Calculated properties

transfer of one hydrogen atom from NH3* to the surface, leaving NH2*, on Mo(110) initially covered with 2.3 EtCp groups/nm², surface cell area 1.75 nm²
functional: harmonic transition-state theory on RPBE//rev-vdW-DF2
log10 kb (s⁻¹ per site, unit coverages) at 300 °C: 2.7

reaction Ir(cod)(Cp)* → Ir(cod)* + (Cp)* on Ir(211), cod: 1,5-cyclooctadiene
functional: harmonic transition-state theory on rev-vdW-DF2
remark: this method missed its lab check on barriers; the path may rise further; only an estimate, as no saddle converged
log10 kb (s⁻¹ per site, unit coverages) at 300 °C: -16.6

reaction Ni(tmeda)Cl2* + SiH3* → Ni(tmeda)Cl* + SiH3Cl* on Ni/Si-terminated NiSi(010) (axes b < a < c), tmeda: tetramethylethylenediamine
functional: harmonic transition-state theory on optB88-vdW//rev-vdW-DF2
remark: the same calculation in rev-vdW-DF2 missed its lab check on barriers; the path may rise further; only an estimate, as no saddle converged
log10 kb (s⁻¹ per site, unit coverages) at 300 °C: 8.0

reaction SiH3Cl* → SiH2Cl* + H* on Si-terminated tetragonal MoSi2(112) precovered with 1.8 C6H6 per nm², surface cell area 1.65 nm²
functional: harmonic transition-state theory on RPBE//rev-vdW-DF2
remark: an adsorbed state may be short-lived; DFT didn't follow the whole path
log10 kb (s⁻¹ per site, unit coverages) at 300 °C: 3.3

the reaction SiH3Cl* → SiH2Cl* + H* on Si-terminated tetragonal WSi2(112) precovered with 8.0 Cl per nm², 1.24 nm² cell
functional: harmonic transition-state theory on rev-vdW-DF2
remark: this method missed its lab check on clean surfaces' barriers; the surface itself rearranges; the layer rearranges into a lower form than its reference; the layer rearranges into a higher form than its reference, and a lower one may exist; the layer has a lower arrangement that the search missed; may include a further rebuilding of the surface
log10 kb (s⁻¹ per site, unit coverages) at 300 °C: 2.1

reaction SiH* → H* + Si* on Si-terminated Mo3Si(110) precovered with 14.8 Si per nm², surface cell area 1.35 nm²
functional: harmonic transition-state theory on RPBE//rev-vdW-DF2
remark: the surface itself rearranges; the layer has a lower arrangement that the search missed
log10 kb (s⁻¹ per site, unit coverages) at 300 °C: 7.0

splitting of surface-bound SiH2I2 into surface-bound SiHI2 and H on the Co/Si-terminated (100) face of CoSi already carrying 8.5 adsorbed chlorine atoms per square nanometer, surface cell area 1.17 nm²
functional: harmonic transition-state theory on rev-vdW-DF2
remark: this method missed its lab check on clean surfaces' barriers; the surface itself rearranges; the layer rearranges into a higher form than its reference, and a lower one may exist
log10 kb (s⁻¹ per site, unit coverages) at 300 °C: 9.0

NH2* → NH* + H* on Ru(10-15) at a NH precoverage of 8.9 nm⁻², surface cell area 1.35 nm²
functional: harmonic transition-state theory on optB88-vdW//rev-vdW-DF2
remark: the same calculation in rev-vdW-DF2 missed its lab check on clean surfaces' barriers; the layer rearranges into a higher form than its reference, and a lower one may exist
log10 kb (s⁻¹ per site, unit coverages) at 300 °C: 4.3

reaction Rh(MeCp)(chd)* → Rh(cyclo[CH2CHCHCHCHCH])(MeCp)* + H* on Rh(100), chd: 1,3-cyclohexadiene
functional: harmonic transition-state theory on RPBE//rev-vdW-DF2
remark: a bond is so stretched that an adsorbate may be little more than its pieces; a lower path, on which other bonds change too, may exist
log10 kb (s⁻¹ per site, unit coverages) at 300 °C: -10.4

the reaction Al(CH3CH(CH2)CH3)2(EtCp)* → Al(CH3CH(CH2)CH3)2* + (EtCp)* on Al/Ru-terminated RuAl(110)
functional: harmonic transition-state theory on RPBE//rev-vdW-DF2
log10 kb (s⁻¹ per site, unit coverages) at 300 °C: 6.2
log10 of the reaction probability per gas-surface collision at 300 °C: -4.0

Mo(NH3)(PF3)3* dissociation to Mo(PF3)3* + NH3* on β-Mo2N(001) (Mo/N termination)
functional: harmonic transition-state theory on RPBE//rev-vdW-DF2
remark: the program warned about an electronic state
log10 kb (s⁻¹ per site, unit coverages) at 300 °C: 6.0

the reaction Ti(CH3)2* → Ti(CH3)* + CH3* on Si-terminated C49-TiSi2(021) (axes a < c < b)
functional: harmonic transition-state theory on optB88-vdW//rev-vdW-DF2
remark: the same calculation in rev-vdW-DF2 missed its lab check on barriers
log10 kb (s⁻¹ per site, unit coverages) at 300 °C: 7.2

the reaction Hf(CH3)* + H* → Hf* + CH4* on Si-terminated HfSi(210) (axes b < c < a)
functional: harmonic transition-state theory on rev-vdW-DF2
remark: this method missed its lab check on barriers; the saddle is only one stage's, and another may be higher; DFT didn't follow the whole path
log10 kb (s⁻¹ per site, unit coverages) at 300 °C: 10.6

surface reaction CH3CH(CH2)NCCH3_ads → CH3C(CH2)NCCH3_ads + H_ads on CoSi2(110), Co/Si termination
functional: harmonic transition-state theory on optB88-vdW//rev-vdW-DF2
remark: the same calculation in rev-vdW-DF2 missed its lab check on barriers; the surface itself rearranges
log10 kb (s⁻¹ per site, unit coverages) at 300 °C: 7.5

surface step NH3* + F* → NH2* + HF* on the (111) face of platinum
functional: harmonic transition-state theory on r²SCAN+rVV10//rev-vdW-DF2
remark: the same calculation in rev-vdW-DF2 missed its lab check on barriers
log10 kb (s⁻¹ per site, unit coverages) at 300 °C: 7.3

the reaction cyclo[CH(SiI2)CHCHCHCH]* → cyclo[CH(SiI)CHCHCHCH]* + I* on Si-terminated Mo5Si3(110)
functional: harmonic transition-state theory on rev-vdW-DF2
remark: this method missed its lab check on barriers; a bond is so stretched that an adsorbate may be little more than its pieces; only an estimate, as no saddle converged
log10 kb (s⁻¹ per site, unit coverages) at 300 °C: 3.9

reaction Cu(hfac)2* + H* → Cu(hfac)* + Hhfac* on Al/Cu-terminated θ-CuAl2(101), Hhfac: hexafluoroacetylacetone (enol), hfac: hexafluoroacetylacetonate
functional: harmonic transition-state theory on RPBE//rev-vdW-DF2
remark: the barrier may be far too high, as the path may not begin at the reactant's lowest pose; only an estimate, as no saddle converged
log10 kb (s⁻¹ per site, unit coverages) at 300 °C: 2.1

N,N'-dimethylacetamidinate detachment from adsorbed Al(Me-amd)(C2H5)2 on aluminum-terminated NiAl(100), leaving Al(C2H5)2* and Me-amd*, Me-amd: N,N'-dimethylacetamidinate
functional: harmonic transition-state theory on optB88-vdW//rev-vdW-DF2
remark: the same calculation in rev-vdW-DF2 missed its lab check on barriers
log10 kb (s⁻¹ per site, unit coverages) at 300 °C: 5.8
log10 of the reaction probability per gas-surface collision at 300 °C: 0.0

the reaction Al(iPr-amd)(CH3)2* → Al(CH3)2* + iPr-amd* on Al-terminated Ni2Al3(10-11), iPr-amd: N,N'-diisopropylacetamidinate
functional: harmonic transition-state theory on RPBE//rev-vdW-DF2
remark: the saddle has no imaginary mode on a rigid slab; the barrier may be far too high, as the path may not begin at the reactant's lowest pose; the saddle is mainly another motion than the bond's breaking
log10 kb (s⁻¹ per site, unit coverages) at 300 °C: 0.1
log10 of the reaction probability per gas-surface collision at 300 °C: -15.9